Calculated properties

PbSc3O (Pm-3m, #221) by HSE06 (remark: without LO-TO splitting) => top zone-centre optical mode 411 1/cm
Ag2ScO4 (I4_1/a, #88) by SevenNet-l3i5 (machine-learned potential) (remark: without LO-TO splitting) => top zone-centre optical mode 533 1/cm
Mg2GeTe4 (I-42m, #121) by WC (remark: without LO-TO splitting) => top zone-centre optical mode 259 1/cm
Ga2Ni3Sc (P6_3/mmc, #194) by PET-OMat-S (machine-learned potential) (remark: without LO-TO splitting) => top zone-centre optical mode 246 1/cm
Cs2RbLaF6 (Fm-3m) by BLYP (remark: without LO-TO splitting) => top zone-centre optical mode 457 1/cm
V2NbSb (Ama2, #40) by PBEsol (remark: without LO-TO splitting) => top zone-centre optical mode 275 1/cm
Cu4Si2TeSe5 (Cm, #8) by PBEsol (remark: without LO-TO splitting) => top zone-centre optical mode 418 1/cm
WZn3N4 (I-42m, #121) by PBEsol (remark: without LO-TO splitting) => top zone-centre optical mode 871 1/cm
Li2BeSi (F-43m) by PBEsol (remark: without LO-TO splitting) => top zone-centre optical mode 484 1/cm
Ga3AlS4Br4 (Cm, #8) by rVV10 (remark: without LO-TO splitting) => top zone-centre optical mode 431 1/cm
MgCdHg4Se2Te4 (C2) by MACE-MPA-0+D3(BJ) (machine-learned potential) (remark: doubtful: it relaxed to a cell whose proportions differ from the given one's by over 8%; without LO-TO splitting) => top zone-centre optical mode 255 1/cm
ZrHfSi2 (P4/mmm, #123) by PET-MAD-S 1.6 (machine-learned potential) (remark: without LO-TO splitting) => top zone-centre optical mode 378 1/cm
InIrNbLi (F-43m, #216) by PET-OMAD-S (machine-learned potential) (remark: without LO-TO splitting) => top zone-centre optical mode 390 1/cm
In3Ga3P2Sb4 (Cm, #8) by PET-OMAD-S (machine-learned potential) (remark: without LO-TO splitting) => top zone-centre optical mode 304 1/cm
HgCd4STe4 (Cm, #8) by PET-OMAD-S (machine-learned potential) (remark: without LO-TO splitting) => top zone-centre optical mode 252 1/cm
Zn3MgSe2Te2 (P3m1, #156) by PET-OMat-S (machine-learned potential) (remark: without LO-TO splitting) => top zone-centre optical mode 296 1/cm
CdMg3GeO6 (R3m, #160) by PET-OMat-S (machine-learned potential) (remark: without LO-TO splitting) => top zone-centre optical mode 661 1/cm
TiZnCu2S2Se2 (Fmm2, #42) by BEEF-vdW (remark: without LO-TO splitting) => top zone-centre optical mode 376 1/cm
Li3Ti5 (P4/mmm, #123) by PBEsol (remark: without LO-TO splitting) => top zone-centre optical mode 343 1/cm
VWS3Se (P3m1) by rVV10 (remark: without LO-TO splitting) => top zone-centre optical mode 399 1/cm
cubic Al3Ti, ε_[110] = -1%, uniaxial by PET-MAD-S 1.6 (machine-learned potential) (remark: without LO-TO splitting) => top zone-centre optical mode 370 1/cm
PtRhV2 (P4/mmm, #123) by HSE06 (remark: without LO-TO splitting) => top zone-centre optical mode 312 1/cm
SnCu2Sr2Ge3 (Amm2, #38) by PET-OMAD-S (machine-learned potential) (remark: without LO-TO splitting) => top zone-centre optical mode 222 1/cm
Ni3RuGeSi3 (R3, #146) by MACE-MPA-0 (machine-learned potential) (remark: without LO-TO splitting) => top zone-centre optical mode 326 1/cm
ZnMo8 (I4/mmm, #139) by PET-OMat-S (machine-learned potential) (remark: without LO-TO splitting) => top zone-centre optical mode 247 1/cm
C7H4Cl2O (P2_1, #4), P = 4 GPa by rVV10 (remark: without LO-TO splitting) => top zone-centre optical mode 3162 1/cm
ZnAu3La4 (Pmm2, #25) by r²SCAN (remark: without LO-TO splitting) => top zone-centre optical mode 134 1/cm
Ba2Ag2HfS5 (C2/m) by PET-MAD-S 1.6 (machine-learned potential) (remark: without LO-TO splitting) => top zone-centre optical mode 335 1/cm
C2N2Te3 (Pnma, #62) by rVV10 (remark: without LO-TO splitting) => top zone-centre optical mode 2080 1/cm
Ag3K2CsC6 (C2/m, #12) by MACE-MPA-0 (machine-learned potential) (remark: without LO-TO splitting) => top zone-centre optical mode 1919 1/cm
La3Ag2NiSn3 (P-62m) by PBEsol (remark: without LO-TO splitting) => top zone-centre optical mode 171 1/cm
C5H4Cl2OS2 (C2/c, #15) by rVV10 (remark: without LO-TO splitting) => top zone-centre optical mode 3103 1/cm